DFT results

TiVS2 [Pmma] | r2SCAN | nearest neighbours (V–S): 2.50 Å | nearest neighbours (Ti–S): 2.52 Å